First-principles data

With harmonic transition-state theory on optB88-vdW//rev-vdW-DF2, we obtain for the elementary step (CH₃)₃CNH₂(ads) → (CH₃)₃CNH(ads) + H(ads) on Mo(110) at a toluene precoverage of 1.1 nm⁻² (slab cell with a surface area of 1.75 nm²) (remark: the same calculation in rev-vdW-DF2 missed its lab check on clean surfaces' barriers; may be too fast, as any rise to the separated fragments isn't counted) a log10 of the forward rate constant in s⁻¹ (200 °C) of 6.9, a log10 of the forward rate constant in s⁻¹ (300 °C) of 7.9 and a log10 of the forward rate constant in s⁻¹ (400 °C) of 8.6. Calculations on the reaction CH2CHCHCH2* + O* → CH2CHCHCH* + OH* on Ir(100) with harmonic transition-state theory on rev-vdW-DF2 (remark: this method missed its lab check on barriers) yield a log10 of the forward rate constant in s⁻¹ (200 °C, per site at unit coverages) of 4.3, a log10 of the forward rate constant in s⁻¹ (300 °C, per site at unit coverages) of 5.7, a log10 of the forward rate constant in s⁻¹ (400 °C, per site at unit coverages) of 6.7 and a log10 of the backward rate constant in s⁻¹ (300 °C, per site at unit coverages) of 3.3. With harmonic transition-state theory on r²SCAN+rVV10//rev-vdW-DF2, we obtain for the reaction Rh(CH2CHCHCH2)(Cp)* → Rh(CH2CHCCH2)(Cp)* + H* on Rh(211) precovered with 1.7 (Cp) per nm² (slab cell with a surface area of 1.78 nm²) (remark: the same calculation in rev-vdW-DF2 missed its lab check on clean surfaces' barriers; the layer rearranges into a higher form than its reference, and a lower one may exist; the search may have missed a lower arrangement of the layer; the slab's lower magnetic state isn't used; may be too fast, as any rise to the separated fragments isn't counted) a log10 of the forward rate constant in s⁻¹ (200 °C) of 7.4, a log10 of the forward rate constant in s⁻¹ (300 °C) of 8.2, a log10 of the forward rate constant in s⁻¹ (400 °C) of 8.9 and a log10 of the reaction probability per collision from the gas (300 °C, if the layer doesn't block it) of 0.0. Calculations on transfer of one H atom from adsorbed cyclo[C(CHCH₃)CHCHCHCH] to the surface, giving cyclo[C(CHCH₂)CHCHCHCH]*, on the aluminum-terminated (10-11) facet of Ni₂Al₃ with harmonic transition-state theory on rev-vdW-DF2 (remark: this method missed its lab check on barriers) yield a log10 of the forward rate constant in s⁻¹ (200 °C) of 0.9, a log10 of the forward rate constant in s⁻¹ (300 °C) of 3.0, a log10 of the forward rate constant in s⁻¹ (400 °C) of 4.6, a log10 of the backward rate constant in s⁻¹ (300 °C, per site at unit coverages) of 1.1 and a log10 of the reaction probability per collision from the gas (300 °C) of 0.0. With harmonic transition-state theory on optB88-vdW//rev-vdW-DF2, we obtain for the reaction Pt(PF3)* → Pt* + PF3* on Si-terminated PtSi(011) (axes b < a < c) precovered with 12.7 Pt per nm² (1.58 nm² cell) (remark: the same calculation in rev-vdW-DF2 missed its lab check on clean surfaces' barriers; the surface itself rearranges; the layer rearranges into a lower form than its reference; an adsorbed state may be short-lived; the layer has a lower arrangement that the search missed; the barrier may be far too high, as the path may not begin at the reactant's lowest pose; counts from the reactant's rearranged layer; the top may be too high, as its layer is in a higher form than the reactant's; the layer is metastable; only an estimate, as no saddle converged) a log10 of the forward rate constant in s⁻¹ (200 °C) of 6.1, a log10 of the forward rate constant in s⁻¹ (300 °C) of 7.1 and a log10 of the forward rate constant in s⁻¹ (400 °C) of 7.8. With harmonic transition-state theory on r²SCAN+rVV10//rev-vdW-DF2, we obtain for splitting of Co(CH₂CCH₂)(CO)₃* into co-products Co(CH₂CCH₂)(CO)₂* and CO* on the (0001) face of cobalt (remark: the same calculation in rev-vdW-DF2 missed its lab check on barriers; a ligand is bound by another atom than usual; its magnetic state may differ from rev-vdW-DF2's) a log10 of the forward rate constant in s⁻¹ (200 °C) of 10.5, a log10 of the forward rate constant in s⁻¹ (300 °C) of 11.0 and a log10 of the forward rate constant in s⁻¹ (400 °C) of 11.3. Calculations on the dissociation of SiH₂Cl₂* into SiH₂Cl* and Cl* on the Si-terminated C54 TiSi₂(111) surface precovered with 5.9 I atoms/nm² (slab cell with a surface area of 1.36 nm²) with harmonic transition-state theory on RPBE//rev-vdW-DF2 (remark: the surface itself rearranges; the layer rearranges into a lower form than its reference; the layer has a lower arrangement that the search missed; counts from the reactant's rearranged layer; the saddle is mainly another motion than the bond's breaking; the reactant is unbound in this method, so this means little) yield a log10 of the forward rate constant in s⁻¹ (200 °C) of -9.0, a log10 of the forward rate constant in s⁻¹ (300 °C) of -5.5 and a log10 of the forward rate constant in s⁻¹ (400 °C) of -3.1. With harmonic transition-state theory on r²SCAN+rVV10//rev-vdW-DF2, we obtain for the reaction Ru(CH2CHCH2)2(cod)* + H* → Ru(CH2CHCH2)(cod)* + CH3CHCH2* on Ru(0001) precovered with 10.1 H per nm² (1.59 nm² cell, cod: 1,5-cyclooctadiene) (remark: the same calculation in rev-vdW-DF2 missed its lab check on clean surfaces' barriers; the search may have missed a lower arrangement of the layer; only an estimate, as no saddle converged; may be too fast, as any rise to the separated fragments isn't counted) a log10 of the forward rate constant in s⁻¹ (200 °C, per site at unit coverages) of 0.5, a log10 of the forward rate constant in s⁻¹ (300 °C, per site at unit coverages) of 2.9 and a log10 of the forward rate constant in s⁻¹ (400 °C, per site at unit coverages) of 4.6. Calculations on the reaction Ni(Me-amd)2* → Ni(Me-amd)* + Me-amd* on Al/Ni-terminated NiAl(110) precovered with 1.8 CH3CH(CH2)CH3 per nm² (1.64 nm² cell, Me-amd: N,N'-dimethylacetamidinate) with harmonic transition-state theory on RPBE//rev-vdW-DF2 (remark: may be too fast, as any rise to the separated fragments isn't counted) yield a log10 of the forward rate constant in s⁻¹ (200 °C) of 7.2, a log10 of the forward rate constant in s⁻¹ (300 °C) of 8.5, a log10 of the forward rate constant in s⁻¹ (400 °C) of 9.4 and a log10 of the reaction probability per collision from the gas (300 °C, if the layer doesn't block it) of -7.1. With harmonic transition-state theory on rev-vdW-DF2, we obtain for the reaction Ni(iPr-dad)2* → Ni(CH3CH(CH3)NCHCHNC(CH3)CH3)(iPr-dad)* + H* on Ni/Si-terminated NiSi(111) precovered with 0.6 iPr-dad per nm² (1.54 nm² cell, iPr-dad: 1,4-diisopropyl-1,4-diazabutadiene) (remark: this method missed its lab check on clean surfaces' barriers; the layer rearranges into a higher form than its reference, and a lower one may exist; may be too fast, as any rise to the separated fragments isn't counted) a log10 of the forward rate constant in s⁻¹ (200 °C) of 6.0, a log10 of the forward rate constant in s⁻¹ (300 °C) of 7.5 and a log10 of the forward rate constant in s⁻¹ (400 °C) of 8.5. With harmonic transition-state theory on rev-vdW-DF2, we obtain for CH₂CCC(a) → CH₂C(a) + C2(a), CoSi₂(110), Co/Si termination (remark: this method missed its lab check on barriers; the barrier may be too low, as DFT didn't follow the whole path) a log10 of the forward rate constant in s⁻¹ (200 °C) of -3.9, a log10 of the forward rate constant in s⁻¹ (300 °C) of -0.9, a log10 of the forward rate constant in s⁻¹ (400 °C) of 1.3 and a log10 of the backward rate constant in s⁻¹ (300 °C, per site at unit coverages) of 5.9. Calculations on the elementary step SiH₃Cl* → SiH₂Cl* + H* on the Si termination of tetragonal MoSi₂(112) at 8.1 nm⁻² Cl precoverage (slab cell with a surface area of 1.24 nm²) with harmonic transition-state theory on RPBE//rev-vdW-DF2 (remark: the surface itself rearranges; the layer has a lower arrangement that the search missed; the layer rearranges into a higher form than its reference, and a lower one may exist; may include a further rebuilding of the surface; the reactant is unbound in this method, so this means little) yield a log10 of the forward rate constant in s⁻¹ (200 °C) of -12.1, a log10 of the forward rate constant in s⁻¹ (300 °C) of -7.8 and a log10 of the forward rate constant in s⁻¹ (400 °C) of -4.8. With harmonic transition-state theory on rev-vdW-DF2, we obtain for the elementary step SiF₂N(CH₃)₂* → N(CH₃)₂* + SiF₂* over silicon-terminated ZrSi₂(021) indexed with c < a < b (remark: this method missed its lab check on barriers) a log10 of the forward rate constant in s⁻¹ (200 °C) of 5.7, a log10 of the forward rate constant in s⁻¹ (300 °C) of 6.8, a log10 of the forward rate constant in s⁻¹ (400 °C) of 7.7 and a log10 of the backward rate constant in s⁻¹ (300 °C, per site at unit coverages) of 3.9. With harmonic transition-state theory on r²SCAN+rVV10//rev-vdW-DF2, we obtain for the reaction CH3O* → HCHO* + H* on Si/Ti-terminated Ti5Si3(0001) (remark: the same calculation in rev-vdW-DF2 missed its lab check on barriers; run without spin, with rev-vdW-DF2's change with spin added; the program warned about an electronic state) a log10 of the forward rate constant in s⁻¹ (200 °C) of 3.8, a log10 of the forward rate constant in s⁻¹ (300 °C) of 5.2, a log10 of the forward rate constant in s⁻¹ (400 °C) of 6.2 and a log10 of the backward rate constant in s⁻¹ (300 °C, per site at unit coverages) of -1.8. With harmonic transition-state theory on optB88-vdW//rev-vdW-DF2, we obtain for the elementary step cyclo[CH₂CH₂CHCHCH]* → c-C5H6* + H* on RuAl(110) (Al/Ru termination) (remark: the same calculation in rev-vdW-DF2 missed its lab check on barriers) a log10 of the forward rate constant in s⁻¹ (200 °C) of 11.8, a log10 of the forward rate constant in s⁻¹ (300 °C) of 12.0, a log10 of the forward rate constant in s⁻¹ (400 °C) of 12.1 and a log10 of the backward rate constant in s⁻¹ (300 °C, per site at unit coverages) of 7.3. With harmonic transition-state theory on r²SCAN+rVV10//rev-vdW-DF2, we obtain for Br transfer to the surface (TiBr₄* → TiBr₃* + Br*) on the Al-terminated Al₃Ti(110) slab with a preadsorbed H layer of 17.1 atoms nm⁻² (slab cell with a surface area of 1.4 nm²) (remark: the same calculation in rev-vdW-DF2 missed its lab check on clean surfaces' barriers; the layer rearranges into a higher form than its reference, and a lower one may exist; the search may have missed a lower arrangement of the layer; may be too fast, as any rise to the separated fragments isn't counted) a log10 of the forward rate constant in s⁻¹ (200 °C) of 4.2, a log10 of the forward rate constant in s⁻¹ (300 °C) of 5.6 and a log10 of the forward rate constant in s⁻¹ (400 °C) of 6.7. With harmonic transition-state theory on optB88-vdW//rev-vdW-DF2, we obtain for the elementary step CHCHCHCHCHC* + * → CHCCHCHCHC* + H* on Pt(111) (remark: the same calculation in rev-vdW-DF2 missed its lab check on barriers) a log10 of the forward rate constant in s⁻¹ (200 °C) of 6.8, a log10 of the forward rate constant in s⁻¹ (300 °C) of 8.1, a log10 of the forward rate constant in s⁻¹ (400 °C) of 9.0 and a log10 of the backward rate constant in s⁻¹ (300 °C, per site at unit coverages) of 4.3. Calculations on the reaction Ni(CH2CHCH2)(Cp)* → Ni(CH2CCH2)(Cp)* + H* on Si-terminated NiSi2(111) precovered with 2.6 N(CH3)2 per nm² (slab cell with a surface area of 1.15 nm²) with harmonic transition-state theory on r²SCAN+rVV10//rev-vdW-DF2 (remark: the same calculation in rev-vdW-DF2 missed its lab check on clean surfaces' barriers; may be too fast, as any rise to the separated fragments isn't counted) yield a log10 of the forward rate constant in s⁻¹ (200 °C) of -3.9, a log10 of the forward rate constant in s⁻¹ (300 °C) of -0.8, a log10 of the forward rate constant in s⁻¹ (400 °C) of 1.5 and a log10 of the reaction probability per collision from the gas (300 °C, if the layer doesn't block it) of -7.1. Calculations on Al(CH₃)₂Cl* → Al(CH₃)₂* + Cl* on Al/Co-terminated CoAl(110) with 3.3 preadsorbed PF₃ per nm² (slab cell with a surface area of 0.91 nm²) with harmonic transition-state theory on RPBE//rev-vdW-DF2 (remark: an adsorbate has partly split; the saddle is mainly another motion than the bond's breaking; may be too fast, as any rise to the separated fragments isn't counted; the reactant is unbound in this method, so this means little) yield a log10 of the forward rate constant in s⁻¹ (200 °C) of 12.6, a log10 of the forward rate constant in s⁻¹ (300 °C) of 12.6 and a log10 of the forward rate constant in s⁻¹ (400 °C) of 12.5.